r2SCAN run on NbWMoC3 in Cm, #8 finished: electron-phonon coupling constant λ = 0.500, electrons' mean free path at 300 K = 4.814 nm
MACE-MPA-0 (machine-learned potential) run on scandium dioxide in P-1, #2 finished: lowest optical phonon at the zone centre (negative if imaginary) = 101.0 cm⁻¹
r²SCAN+SOC run on Ga2InNSbAs in Cm, #8 (remark: doubtful: it includes the strain energy of another functional's geometry) finished: energy of mixing from Ga2InNSb2 and Ga2InNAs2 in the Imm2 structure = 18.18 meV/atom
PBEsol run on In2Al5As4Bi3 in R3m, #160, -0.8% strain applied along the [1-100] axis finished: lowest optical phonon at the zone centre (negative if imaginary) = 15.76 cm⁻¹
PBEsol run on ordered HfTa0.5Nb0.5Si0.25Ge0.75 in C2, #5 (remark: doubtful: it relaxed to a cell whose proportions differ from the given one's by over 8%) finished: formation energy = -0.67 eV/atom
B3LYP run on Li2SiSe3 in Imm2, #44, using the Li2GeSe3 cell parameters finished: calculated band gap = 2.12 eV
PET-OMat-S (machine-learned potential) run on In5AlN3As3 in P3m1, #156 finished: shear modulus (Hill average) = 27.64 GPa, Young's modulus (Hill average) = 73.45 GPa, elastic constant C11 = 108.0 GPa, elastic constant C12 = 49.04 GPa, elastic constant C13 = 47.48 GPa, elastic constant C33 = 142.6 GPa
LDA run on YZn3Al4 in P4/mmm, #123 finished: volume = 17.2 Å³/atom
PBEsol run on ordered Sn0.25Si0.625Ge0.125 in Pm, #6 finished: calculated band gap = 0.00 eV
r2SCAN run on Sr4Te3 in R-3m, #166, +2% [11-20] uniaxial strain, lateral dimensions fixed finished: lowest optical phonon at the zone centre (negative if imaginary) = 36.67 cm⁻¹
LDA run on RbAu2PSe4 in I222, at 1.5 GPa finished: volume = 24.8 Å³/atom
rVV10 run on Pt3SSe3Te2 in P3m1, #156 finished: bulk modulus = 50 GPa
rVV10 run on Ba2Zn3Ag in R-3m (remark: doubtful: it includes the strain energy of another functional's geometry) finished: formation energy = -0.18 eV/atom
r2SCAN run on ScIn5N6 in P3m1, #156 finished: lowest optical phonon at the zone centre (negative if imaginary) = 49.41 cm⁻¹, mean lattice thermal conductivity at 300 K = 63.47 W/(m K), lattice thermal conductivity across the c axis at 300 K = 76.49 W/(m K), mean lattice thermal conductivity at 300 K with a single isotope of each element = 63.93 W/(m K)
HSE06 run on MoSi5C6 in P3m1, #156 finished: calculated band gap = 0.00 eV
LDA run on alpha-VIr in Cmmm, #65 finished: lowest optical phonon at the zone centre (negative if imaginary) = 124.6 cm⁻¹
r2SCAN run on BaSrCuGe in R3m, #160 finished: resistivity times mean free path, ρλ (in the basal plane) = 22.01 10⁻¹⁶ Ω m², resistivity times mean free path, ρλ (along c) = 97.97 10⁻¹⁶ Ω m²
rVV10 run on CdSn2O2Br2 in C2/m, #12 finished: formation energy = -1.30 eV/atom
r2SCAN run on NaAlSe2 in I-42d, #122 finished: static dielectric constant = 7.5
r2SCAN run on MgZrTiO5 in Cmc2_1, #36 (remark: doubtful) finished: hole mass (harmonic mean over directions) = 1.194 m_e
r2SCAN run on PtCu2 in Cmcm, #63 finished: volume = 12.9 Å³/atom
r2SCAN run on CaMn2Sn2 in I4/mmm, on the lattice of BaMn2Sn2 finished: density of states within about 0.2 eV of the Fermi level = 0.247 states/eV per atom, largest spin moment on one atom = 4.117 μB
LDA run on BeCu2Br4 in I-42m, #121 finished: formation energy = -0.82 eV/atom
HSE06 run on ordered Zn0.5Mg0.5Se0.25Te0.75 in R3m, #160, +2% strain applied along the [11-20] axis finished: calculated band gap = 2.32 eV
r2SCAN run on Ti2WAl in P4/mmm finished: formation energy = -0.30 eV/atom
LDA run on SrRh2Sb2 in P3_221, #154 finished: density of states within about 0.4 eV of the Fermi level = 0.337 states/eV per atom
LDA run on Ca2RhLiN in P4/mmm, #123 finished: formation energy = -0.61 eV/atom
PBEsol run on Ge3HfO8 in P2/m (remark: without LO-TO splitting) finished: highest zone-center phonon frequency = 814 cm-1
r2SCAN run on ordered Ga0.4Al0.6P0.6As0.4 in Imm2, #44 finished: lowest optical phonon at the zone centre (negative if imaginary) = 84.53 cm⁻¹, mean electronic relative permittivity = 8.550, long-wavelength refractive index (mean over directions) = 2.924
r2SCAN run on CdSiP2 in I-42d, +2% biaxial strain in the (100) plane finished: energy relative to the unstrained cell = 6.296 meV/atom, mean in-plane stress, positive in tension = 2.333 GPa
optB86b-vdW run on AgLiZnTe2 in P3m1, #156 finished: mean electron effective mass = 0.07 m_e
r²SCAN-L run on Sr2YScAg2Se6 in Cm, #8 finished: calculated band gap = 0.76 eV